Simulation summary

We ran r2SCAN+rVV10 on a shorted capacitor of wurtzite AlN (0001) between N-ended MoN(0001) electrodes (8 cation planes thick, NiAs-type MoN strained to fit the film, abrupt single-domain model, at the interface that the polarization points away from) (remark: not checked against measurements; an electrode reconstructed) and found that its areal density of contacts from the film's N to the electrode's N is 10.3 per nm², its shortest length of contacts from the film's N to the electrode's N is 1.43 Å, its mean length of contacts from the film's N to the electrode's N is 1.43 Å, its areal density of contacts from the film's Al to the electrode's N is 5.1 per nm², its shortest length of contacts from the film's Al to the electrode's N is 1.94 Å and its mean length of contacts from the film's Al to the electrode's N is 1.94 Å.
When a wurtzite-structured AlN(0001) thin film with nitrogen-terminated WN(0001) top and bottom electrodes shorted together (8 cation planes thick, NiAs-type WN strained to fit the film, abrupt single-domain model, at the interface that the polarization points away from) is calculated with r2SCAN+rVV10 (remark: not checked against measurements; an electrode reconstructed), the areal density of contacts from the film's N to the electrode's N is 8.6 per nm², the shortest length of contacts from the film's N to the electrode's N is 1.44 Å, the mean length of contacts from the film's N to the electrode's N is 1.45 Å, the areal density of contacts from the film's Al to the electrode's N is 5.1 per nm², the shortest length of contacts from the film's Al to the electrode's N is 1.97 Å and the mean length of contacts from the film's Al to the electrode's N is 2.02 Å.